Calculated properties

Crystal  Space group  System  Method  Remark  Result
trigonal Nb2VC3  P-3m1  -  mBEEF  -  atomic volume 10.3 A^3/atom
CuSnSb2  Cmmm  -  HISS  -  N(E) within ~0.2 eV of EF 0.420 states/eV per atom
tetragonal LiCuSc2Te4  I-42m  -  PBEsol  without LO-TO splitting  maximum zone-center phonon frequency (no LO-TO splitting) 303 cm⁻¹
D022 NbAl3  I4/mmm  -2.4% biaxial strain in the (110) plane  MACE-MPA-0 (machine-learned potential)  -  wavenumber of the lowest-lying optical phonon at the Brillouin zone centre (negative if imaginary) 212.8 cm⁻¹
tetragonal TaTi2W3  P4/mmm  -  PET-OMat-S (machine-learned potential)  -  E_form 0.04 eV atom⁻¹
tetragonal LaMn2Ga2  I4/mmm  -  HSE06  not the ground state  second-order elastic constant C13 48.27 GPa; second-order elastic constant C33 100.5 GPa; second-order elastic constant C44 54.80 GPa; maximum local spin moment 4.407 Bohr magnetons; Hill-averaged Poisson ratio 0.224; longitudinal acoustic velocity (polycrystalline average) 4.601 km/s
tetragonal Sr2Rh2GeSi  P4mm  -  PBEsol  -  E_form -0.76 eV atom⁻¹
triclinic InFeF6  P-1  -  r²SCAN  doubtful  electron effective mass 8.69 m_e
Ga4Se3S5  P1  -1.2% biaxial strain in the (001) plane  PET-OMat-S (machine-learned potential)  -  atomic volume 25.5 A^3/atom
orthorhombic SnPb3C2Ge2  Pmm2  ε_biax = +1.6% in the (001) plane, all other strains zero  r²SCAN  -  mean nearest-neighbor separation 2.447 angstrom; min. Sn–1NN distance 2.298 angstrom; distance from Sn to its farthest first-shell neighbor 2.298 angstrom
monoclinic MgFe2O3  C2/m  external pressure of 4.5 GPa  r2SCAN+rVV10  not the ground state  net spin moment 0.00 μ_B/atom
monoclinic Hf2SSe2Te  Pm  -  r2SCAN+D3(BJ)  -  highest zone-center phonon frequency of the computed cell 290.8 cm⁻¹
hexagonal Zr4C2TeSe  P-6m2  -  MACE-MPA-0 (machine-learned potential)  -  wavenumber of the lowest-lying optical phonon at the Brillouin zone centre (negative if imaginary) 79.74 cm⁻¹
monoclinic Tl5Cl2Br3  C2/m  -  BEEF-vdW  -  atomic volume 39.2 A^3/atom
tetragonal Ta4NbMo7  I4/mmm  -  SevenNet-0 (machine-learned potential)  -  E_form -0.25 eV atom⁻¹
orthorhombic Zn3RhGa2  Immm  -  HSE06  without LO-TO splitting  maximum zone-center phonon frequency (no LO-TO splitting) 279 cm⁻¹
tetragonal MoCoAl5  P4/mmm  -  PET-OMat-S (machine-learned potential)  -  atomic volume 15.0 A^3/atom
rhombohedral strontium hexafluoroplumbate (SrPbF6)  R-3  sheared by +4.5% between the [1-100] and [11-20] axes  r²SCAN  -  wavenumber of the lowest-lying optical phonon at the Brillouin zone centre (negative if imaginary) 30.84 cm⁻¹; mean clamped-ion dielectric constant 1.959; polarization-averaged long-wavelength refractive index 1.400
Hf2TiPt9  P-3m1  -  HISS  -  N(E) within ~0.4 eV of EF 0.241 states/eV per atom
monoclinic Cs2PbZn2O4  C2/m  -  r²SCAN  -  wavenumber of the lowest-lying optical phonon at the Brillouin zone centre (negative if imaginary) -44.15 cm⁻¹; mean clamped-ion dielectric constant 4.388; polarization-averaged long-wavelength refractive index 2.095
In3GaN2As2  Cm  -  PET-MAD-S 1.6+D3(BJ) (machine-learned potential)  -  wavenumber of the lowest-lying optical phonon at the Brillouin zone centre (negative if imaginary) 54.01 cm⁻¹
monoclinic Al2Si2O7  C2/m  -  optB88-vdW  -  calculated Eg 5.19 eV
rhombohedral C3H12GaN  R3m  -  DD-r2SCANH  -  calculated Eg 9.02 eV
LiPtIn2  Fm-3m  -  r2SCAN+rVV10  -  atomic volume 17.4 A^3/atom